First-principles data

| Compound | Space group | System | Functional | Remark | Result |
|---|---|---|---|---|---|
| C | Fd-3m | B on C's site next to interstitial H, charge 0, C1 but nearly Cs symmetry, atom: the defect's B, with 1 H and 4 C as neighbours | r2SCAN | - | on-site force constant along the stiffest axis (all other atoms fixed) 50.1 eV/Å²; middle eigenvalue of the on-site force-constant matrix with all other atoms held fixed 48.5 eV/Å²; minimum principal value of the onsite force-constant tensor Φii (all other atoms clamped) 22.3 eV/Å² |
| Ru(CH2CHCHCH2)(CO)3(g) + 4 NH3(g) → Ru(s) + 4 HCN(g) + 3 CO(g) + 7 H2(g) | - | - | ωB97M(2) with measured sublimation enthalpies | the same calculation in ωB97M-V missed its lab check | reaction enthalpy ΔH at T = 298 K 8.61 eV |
| gas-phase dissociative electron attachment e⁻ + SnH2Me2 → SnHMe2⁻ + H | - | - | PBE0-D3(BJ)//ωB97X-D3(BJ) | not checked against measurements | thermochemical reaction threshold ΔE(0 K) 1.59 eV |
| OH-terminated m-HfO2(-111) (terminal OH: 2.3 nm⁻², bridging OH: 2.3 nm⁻²) | - | N atom (in C6H18HfN3; bonded to 2 C and Hf, and to Hf of the surface; one of 2 alike) of the adsorbed product of the step O-H* + HfCp(NMe2)3 → O-Hf(NMe2)3* + CpH, coverage = 0.76/nm2 | r2SCAN ΔSCF on r2SCAN+rVV10 geometries | not checked against measurements; the product may have lower forms | N 1s core-level shift (CLS) from the N site with 2 C and one Hf as bonded neighbors in gas-phase Hf(C5H5)(NMe2)3 0.11 eV; ΔBE_initial(N 1s) vs. N bonded to 2 C and Hf in HfCp(NMe2)3(g) 1.08 eV; screening part of the nitrogen 1s core-level shift measured from N with 2 C and one Hf as bonded neighbours in CpHf(NMe2)3 vapour -0.97 eV |
| 4H-SiC | P63mc, #186 | (As_Si + V_Si) complex, 4H polytype, charge -2, spin 1/2, on the quasi-cubic site of Si and the quasi-cubic site of Si, about C1 symmetry, nucleus: C with 3 Si at 1.83 to 1.84 Å, with the most spin | r2SCAN on HSE06 geometries | - | integrated spin magnetization in the atom's Voronoi volume 0.650 electrons |
| rutile TiO2 | P42/mnm | interstitial Pt | r2SCAN | - | nearest-neighbour Pt–O distance, charge state +4 1.97 Å; nearest-neighbour Pt–O distance, charge state +2 1.97 Å |
| neutral loss of CH3 on electron ionization of gaseous CH3CO (products: CO⁺ + CH3 + 2 e⁻) | - | parent molecule: acetyl radical | ωB97M-V//ωB97X-D3(BJ) | not checked against measurements | thermochemical reaction threshold ΔE(0 K) 14.67 eV |
| one Cd atom on a perfect, vacancy-free 1H-WSe2 ML sheet (freestanding) | - | adatom at its adsorption site, supercell with 81 sheet atoms | HSE06+rVV10 on r2SCAN+rVV10 geometries | - | HOMO energy relative to the vacuum level on the atom's side -5.57 eV; E_LUMO vs. vacuum level on the side with the atom -3.50 eV |
| amorphous SiO2 with a methylated surface, used as a model of SiOCH, having 2.8 Si-CH3 and 1.4 OH per square nanometer | - | reaction O-H* + AlHMe2 → O-AlHMe* + CH4 (AlHMe2 = hydridodimethylaluminium), 1.45 nm² supercell | r2SCAN+rVV10 | not checked against measurements; one patch of a glass that a learned potential made; the slab may have a lower form | reaction energy before product desorption, relative to the separated reactants -2.29 eV; reaction energy between isolated reactants and isolated products -2.08 eV; gaseous product desorption energy 0.21 eV |
| monoclinic (P21/c) HfO2 with Mg on 3.12% of the cation sites and compensating vacancies on 1.56% of the O sites | - | clamped to the polar phase's (111) plane at +3% biaxial strain, in its own lowest orientation, one quasi-random Hf31MgO63 cell | r2SCAN+rVV10 | - | mean Bader charge on Mg atoms 1.77 e; mean Bader charge on Hf atoms 2.72 e; mean Bader charge on O atoms -1.37 e |
| the aqueous cleavage of the Si-O bond of Si(OH)2-O in the ring Si(OH)2O(SiH2O)2 (a cluster model of strained SiO2) by HF | - | 3 further explicit waters, etchant at 1 mol/L, associative path | B3LYP-D4/C-PCM | this method missed its lab check | G(top) − G(bottom) at 25 °C for the two points that set the ωB97M-V barrier 54.2 kJ mol⁻¹ |
| free pair of neutral palladium and xenon atoms | - | lowest-energy spin-unrestricted solution found | scalar-relativistic r2SCAN | - | net number of unpaired spins at a separation of 1.6 Å 0.00; net number of unpaired spins at a separation of 1.8 Å 0.00; net number of unpaired spins at a separation of 2 Å 0.00; net number of unpaired spins at a separation of 2.2 Å 0.00; net number of unpaired spins at a separation of 2.4 Å 0.00 |
| one added water molecule (whole or as two hydroxyls) in amorphous In2O3 | - | at a site beside a void where it rests at charge 0 as two hydroxyls, with O bonded to In at 2.16 Å, In at 2.29 Å, In at 2.31 Å, and O bonded to In at 2.12 Å, In at 2.24 Å, In at 2.63 Å | r2SCAN | a learned potential made the glass; not checked against measurements, and a related check on crystals missed; one site in one model | energy difference ΔE (two hydroxyls minus intact molecule) -1.07 eV |
| gas-phase ion-pair dissociation e⁻ + SbOBr2 → SbOBr⁺ + Br⁻ + e⁻ | - | - | B2GP-PLYP-D3(BJ)//ωB97X-D3(BJ) | not checked against measurements | thermochemical reaction threshold ΔE(0 K) 7.69 eV |
| amorphous oxide with a metal composition of In:Ga:Zn = 2:2:1 | - | O atom (bonded to 1 In, 1 Ga and 1 Zn; 3.97 Å from the defect) at interstitial H (charge +1; as a hydroxyl; nearest metals Ga at 2.3 Å, Ga at 2.5 Å, Ga at 2.6 Å, In at 2.7 Å and In at 3.5 Å) | r2SCAN | not checked against measurements; a learned potential made the glass; includes a lasting rearrangement of the glass; without the cell's charged background, about 0.2 eV higher per unit of positive charge; with the core hole its sign may differ | initial-state chemical shift of the O 1s binding energy from its mean in the defect-free film 0.26 eV; initial-state chemical shift of the O 1s XPS binding energy from the same atom's defect-free value 0.01 eV |
| low-density a-InGaZnO4 (ρ = 5.53 g/cm³) | - | Ga atom (bonded to 4 O; 2.54 Å from the defect) at interstitial H (charge -1; as H on metal; nearest metals Ga at 1.5 Å, Ga at 2.5 Å, Ga at 2.6 Å, Zn at 3.2 Å and Ga at 3.4 Å) | r2SCAN | such values missed their lab check; a learned potential made the glass; usually not the lowest form at this charge; includes a lasting rearrangement of the glass; the sign means little, as η is near 1 | C_Q (e²qQ/h) of ⁷¹Ga -19.4 MHz; asymmetry parameter of the nuclear quadrupole interaction 0.91 |